First-principles data

Hg4S2SeTe [Amm2] was studied in Stillinger-Weber (force field), where its Hill shear modulus equals 18.96 GPa, its polycrystalline Young's modulus (Hill) equals 51.07 GPa, its Poisson's ratio (Hill) equals 0.347, its longitudinal wave velocity of the polycrystalline aggregate equals 3.177 km s⁻¹, its transverse elastic wave velocity in the polycrystal equals 1.538 km s⁻¹ and its θD from elastic constants equals 169.9 K.